Simulation summary

| formula | symmetry | method | result |
|---|---|---|---|
| PtSiP | P21, No. 4 | r2SCAN meta-GGA | nearest-neighbour Si–P distance 2.27 Å; nearest-neighbour Pt–P distance 2.38 Å |
| intermetallic AgZn4 | Immm, No. 71 | r2SCAN meta-GGA | shortest Zn–Zn bond length 2.62 Å; nearest-neighbour Ag–Zn distance 2.72 Å |